| Formula | Space group | Theory | Result |
|---|---|---|---|
| tetragonal Sn2Ir5 | P4/mmm | DFT (r2SCAN) | C33 228.6 GPa; C44 92.01 GPa; Poisson's ratio (Voigt–Reuss–Hill average) 0.351; v_L (polycrystal) 4.245 km/s; isotropic aggregate V_S 2.033 km/s; Θ_D (elastic) 264.5 K |
| Li3YSb2 | P-3m1 | DFT (PBEsol) | ΔE_f -0.9 eV per atom |